Calculated properties

According to r2SCAN+U, Fe2YO4 in C2/m has an elastic constant C46 of -5.1 GPa.
At the r2SCAN meta-GGA level, CuNpSe2 in P21/c shows an elastic constant C11 of 84.7 GPa, an elastic constant C12 of 46.2 GPa, an elastic constant C13 of 43.7 GPa, an elastic constant C22 of 134 GPa, an elastic constant C23 of 45.1 GPa and an elastic constant C33 of 118 GPa.
According to r2SCAN meta-GGA, IrLuK2O6 in Fm-3m has an elastic constant C11 of 299 GPa, an elastic constant C12 of 55.6 GPa and an elastic constant C44 of 61.2 GPa.
At the r2SCAN meta-GGA level, KZnB3H12 in R3 shows an elastic constant C11 of 14.2 GPa, an elastic constant C12 of 5.7 GPa, an elastic constant C13 of 4.1 GPa, an elastic constant C33 of 13.7 GPa, an elastic constant C44 of 0.7 GPa and an elastic constant C14 of -1.0 GPa.
According to r2SCAN meta-GGA, Zr5Al in Cmmm has an elastic constant C44 of 41.6 GPa, an elastic constant C55 of 67.0 GPa and an elastic constant C66 of 42.1 GPa.
According to r2SCAN meta-GGA, IrAlF6 in R-3 has an elastic constant C15 of -21.8 GPa.
According to r2SCAN meta-GGA, Zn2La3Ca in Pmc2_1 has an elastic constant C11 of 60.2 GPa, an elastic constant C12 of 23.9 GPa, an elastic constant C13 of 24.1 GPa, an elastic constant C22 of 55.0 GPa, an elastic constant C23 of 26.6 GPa and an elastic constant C33 of 39.8 GPa.
At the r2SCAN meta-GGA level, In4Zn2Sc3 in C2/m shows an elastic constant C44 of 51.2 GPa, an elastic constant C55 of 44.7 GPa, an elastic constant C66 of 48.8 GPa, an elastic constant C15 of -7.5 GPa, an elastic constant C25 of -6.4 GPa and an elastic constant C35 of -10.1 GPa.
At the r2SCAN meta-GGA level, IrMg in C2/m shows an elastic constant C11 of 232 GPa, an elastic constant C12 of 81.9 GPa, an elastic constant C13 of 92.0 GPa, an elastic constant C22 of 314 GPa, an elastic constant C23 of 96.9 GPa and an elastic constant C33 of 199 GPa.
At the r2SCAN+U level, FeGeO3 clinopyroxene in C2/c shows an elastic constant C46 of 8.9 GPa.
According to r2SCAN meta-GGA, Zn6Co in Cmmm has an elastic constant C11 of 176 GPa, an elastic constant C12 of 82.5 GPa, an elastic constant C13 of 43.0 GPa, an elastic constant C22 of 171 GPa, an elastic constant C23 of 81.3 GPa and an elastic constant C33 of 149 GPa.
According to r2SCAN+U+rVV10, CsFeI3 in C2/c has an elastic constant C44 of 2.4 GPa, an elastic constant C55 of 2.3 GPa, an elastic constant C66 of 9.6 GPa, an elastic constant C15 of -0.5 GPa, an elastic constant C25 of 0.2 GPa and an elastic constant C35 of 1.9 GPa.
According to r2SCAN meta-GGA, ZrMg5 in C2/m has an elastic constant C44 of 11.9 GPa, an elastic constant C55 of 41.4 GPa, an elastic constant C66 of 48.3 GPa, an elastic constant C15 of -14.9 GPa, an elastic constant C25 of 6.5 GPa and an elastic constant C35 of 8.2 GPa.
According to r2SCAN meta-GGA, AgLaP4O12 in P2_1/c has an elastic constant C44 of 20.4 GPa, an elastic constant C55 of 27.8 GPa, an elastic constant C66 of 35.9 GPa, an elastic constant C15 of 3.2 GPa, an elastic constant C25 of 1.4 GPa and an elastic constant C35 of 2.7 GPa.
At the r2SCAN+rVV10 level, InAgGeTe4 in I-4 shows an elastic constant C11 of 47.3 GPa, an elastic constant C12 of 26.4 GPa, an elastic constant C13 of 25.3 GPa, an elastic constant C33 of 45.0 GPa, an elastic constant C44 of 22.1 GPa and an elastic constant C66 of 26.8 GPa.
According to r2SCAN meta-GGA, In3Pd2Sr2 in C2/m has an elastic constant C46 of 0.9 GPa.